DFT results

Compound	Space group	Theory	Hole eff. mass (directional harmonic avg.) [m₀]
Cs2HfCl2I4	C2/m, No. 12	LDA	1.014
ZnAlSbTe	R3m	LDA	0.185